Computed values

Compound  Symmetry  System  experiment  Functional  Remark  Result
GaInAsSb  Pmm2  neutral As antisite on the Ga site (site 1 of 3), 24-atom supercell, referenced to the pure elements  -  LDA  doubtful: it includes the strain energy of another functional's geometry  defect formation enthalpy ΔH_f 1.4 eV
AuPd2Pt(11-20) slab  C2/m  t_film = 6.9 Å  -  vdW-DF2  doubtful: it includes the strain energy of another functional's geometry  γ_surf 1.1 J m-2
LiC6  P6/mmm  (10-10) surface, 3.7 Å film  bulk LiC6 (P6/mmm): band gap 0 eV (a metal, no gap)  r²SCAN  -  calculated energy gap 0.0 eV
zincblende MgTe  -  Ge incorporated on the Te sublattice, substitution level 1/16  -  AM05  -  total magnetization of the cell 1.999 Bohr magnetons; maximum local spin moment 0.531 Bohr magnetons
Ir5CrV4(101) slab  P4/mmm  t_film = 10.7 Å  -  HSE06  doubtful: it includes the strain energy of another functional's geometry  γ_surf 2.8 J m-2
Na2LiCoH6  P-3m1  (11-20) surface, 10.0 Å film  -  HISS  -  calculated E_g (direct) 4.618 eV
TiMn2S6  P-3m1  P substituting for S (site 2 of 3), 1 in 24  -  r²SCAN+rVV10  -  energy of substitution 1.7 eV
MgLiFrTe2  I-4m2  -  -  r²SCAN  -  V/N 35 Å³/atom
Hf4AuZnC2  P-6m2  neutral Hf vacancy (site 1 of 2), 32-atom cell, from the pure elements  -  r²SCAN+SOC  doubtful: it includes the strain energy of another functional's geometry  defect formation enthalpy ΔH_f 4.8 eV
Ni4Sr4SbAs3N2  P1  -  -  r²SCAN  -  average distance between Sb and its 3 nearest neighbours 2.529 Å
SnPbSe2  R3m  isolated sheet, thickness 1 layer  -  HISS  -  calculated energy gap 1.3 eV
TlLaSSe(11-20) slab  R3m  t_film = 10.7 Å  -  r²SCAN  -  ionization potential 4.3 eV
PdZr2Si2(100) slab  Immm  t_film = 7.6 Å  -  SG4  doubtful: it includes the strain energy of another functional's geometry  γ_surf 2.4 J m-2
In3MgLa3Sr  R3m  -  -  PBEsol  -  V/N 30 Å³/atom
Ba3P2O2Se6  P-3m1  -  -  MS1  -  V/N 29 Å³/atom
NiPtCo2Fe2(10-10) slab  P-3m1  t_film = 3.5 Å  -  r²SCAN  -  net magnetic moment μ 1.9 μ_B/atom
Pd2MgAs  -  film, in (001) orientation,, ca. 8 Å thick, in the ordered crystal's own setting  -  LDA  -  workfunction 4.8 eV
Al2GeSe  I-42d  -  -  PBEsol  -  elastic Debye temperature θ_D 336.1 K
AlNi3Co3Nb  Amm2  Ge incorporated on the Al sublattice, substitution level 1/4  -  PBEsol  -  energy of substitution 0.6 eV
Ti5Sn  Cmmm  (100) surface, 4.0 Å film  -  HSE06  doubtful: it includes the strain energy of another functional's geometry  γ_surf 1.8 J m-2
CsKO8BrCl  R3m  -  -  r²SCAN  -  electron effective mass 1.13 m_e
Zn3ZrSc  -  film, in (010) orientation,, thickness ≈ 13 Å, indices referred to the ordered cell, Mg substituted for the outermost Sc  -  GAM  -  workfunction 3.6 eV
zincblende BeSe  -  Si incorporated on the Be sublattice, substitution level 1/27  -  HSE06  doubtful: it includes the strain energy of another functional's geometry  energy of substitution 4.5 eV
Pt3B2  R-3c  Ga incorporated on the B sublattice, substitution level 1/16  -  r²SCAN+rVV10+SOC  -  energy of substitution 0.2 eV